Computed values

| formula | space group | functional | result |
|---|---|---|---|
| ordered W0.2Mo0.8 | C2/m, monoclinic | OFR2 | electronic density of states near the Fermi level (within about 0.2 eV) 0.597 states/eV per atom |
| Zr2TaC3 | Immm, orthorhombic | r2SCAN | electronic density of states near the Fermi level (within about 0.2 eV) 0.226 states/eV per atom; polarization-averaged intraband plasma energy 5.538 eV; bulk resistivity × MFP, directional mean 12.81 10⁻¹⁶ Ω m² |